{"formula": "CsTa7Ru8Ge2As4Te2", "sg": "R-3m", "xc": "r²SCAN+rVV10", "net spin moment [μ_B/atom]": 0.00}
{"formula": "Li6Ag4Cd2In7AsS20", "sg": "I-4", "xc": "r²SCAN+rVV10", "formation energy from the elements [eV atom⁻¹]": -0.80}
{"formula": "ordered Ba0.5Ca1.5La3Sc2Mg3Ge5H3", "sg": "P4mm", "xc": "DFT (r2SCAN)", "average volume per atom [A^3/atom]": 21.4}
{"formula": "LiCa2ICl3F", "sg": "P-1", "case": "(001) surface", "xc": "r²SCAN+rVV10", "surface energy σ [J m-2]": 0.07}